Formula & Space group & System & Functional & Result & experimental value \\
\hline
hafnium molybdenum titanium oxide (HfMoTiO$_6$) & Imm2, #44 & - & DFT (PBE) & V/N 10.2 Å³ per atom & - \\
Ni$_4$MnAl$_3$ intermetallic & Im-3m, #229 & - & DFT (PBEsol) & net spin moment 0.49 Bohr magnetons per atom & - \\
TaNbAs$_2$O$_{10}$ & Pm, #6 & constrained to the TaNbV$_2$O$_{10}$ lattice & DFT (PBEsol) & mean nearest-neighbour distance 1.843 Å; d$_{avg}$ (As site to first-shell neighbours) 1.837 Å & - \\
high-temperature cubic BaSO$_4$ & - & - & DFT (PBEsol) & a 7.248 Å; volumetric mass density 4.071 g/cm^3; mean nearest-neighbour distance 1.739 Å & BaSO4 (barite, Pnma): density = 4.5 g/cm³ (pure) \\